Simulation summary

r2SCAN+U+rVV10 shifted to the HSE06 gap run on PbCd2MnCl8 (P2/m) finished: n(589 nm) at 40° from the a axis = 1.95, n (λ = 589 nm, E at 39° to c) = 1.97, n_b(589 nm) = 2.01